T-phase (P42/nmc) HfO2 (110) film with 2 layers of metal ions and vacuum on both sides, 2 O removed from each face of the 26 Å² slab cell with 2 F added for each one, indexed using cell edges of 3.6, 3.6 and 5.2 Å; HSE06 on r2SCAN+rVV10 geometries (remark: not checked against measurements; the film left that phase as it relaxed, and what it became depends on the search; the k-mesh can miss a band edge); ionisation energy (mean of both faces): 8.56 eV; electron affinity (mean of both faces): 2.19 eV; calculated band gap (counting any surface states): 6.37 eV